Simulation summary

When As1 La1 O6 Pt1 (P312) is calculated with OFR2, the directionally averaged hole effective mass (harmonic mean) is 2.544 mₑ. We ran DFT-r2SCAN on Ag4 Au4 S3 Se1 (Cm) (remark: doubtful) and found that its directionally averaged hole effective mass (harmonic mean) is 0.276 mₑ. We ran mBJ on F2 Te1 Th1 (Pmmn) (remark: doubtful) and found that its directionally averaged hole effective mass (harmonic mean) is 0.602 mₑ. We ran DFT-r2SCAN on Fr1 H1 Pd1 (Cmcm) (remark: doubtful) and found that its directionally averaged hole effective mass (harmonic mean) is 1.493 mₑ.